* ScN, (001) film, about 11 Å thick: WC computed band gap 0.00 eV
* SnGe7 [Amm2], point defect Al_Sn, 1 out of 4: r2SCAN substitution energy E_sub -0.07 eV
* CrWB2 [Amm2]: rVV10 (remark: doubtful: it includes the strain energy of another functional's geometry) formation energy per atom -0.34 eV/atom
* Ir2RhCo9 [P-62m]: PBE magnetization M 1.36 μB per atom
* B2 FeAl, (110) slab, 6.0 Å thick layer: PBEsol electronic density of states near the Fermi level (within about 0.2 eV) 1.252 states/eV per atom, spin polarization around the Fermi energy -68.84 %, largest local magnetic moment (spin contribution) 1.754 μ_B
* Cr4S3OBr4, two-dimensional crystal: PBEsol mean nearest-neighbour (NN) spacing 2.283 Å, separation of the outermost nuclei along the surface normal 5.604 Å, lattice parameter a 6.837 Å, b-axis lattice constant 8.995 Å, average nearest-neighbor distance around S (CN = 4) 2.341 Å, average nearest-neighbor distance around O (CN = 4) 2.109 Å
* Sc5InAlN7 [Cm], point defect v_Sc× (site 4 of 5), 28-site supercell, all Δμ = 0 relative to the elemental phases: MACE-MPA-0 (machine-learned potential) E_f 7.35 eV
* Pb3Sn2Se2Te3 [Imm2], (010) slab, 12.5 Å thick layer: WC ionization potential 4.19 eV
* HgCd2ZnO4 [P3m1], (11-20) slab, 6.9 Å thick layer: vdW-DF2 ionization potential 5.93 eV
* Al4GeO8 [C2/m], (001) surface, 7.6 Å film: PBE (remark: doubtful: it includes the strain energy of another functional's geometry) surface energy σ 1.52 J/m²
* GeSiC2 [R3m], (11-20) slab, 9.5 Å thick layer: AM05 vacuum work function 4.59 eV
* Cs2Ni3Se4 [Fmmm], (110) slab, 10.8 Å thick layer: PET-OMat-S (machine-learned potential) surface energy σ 0.56 J/m²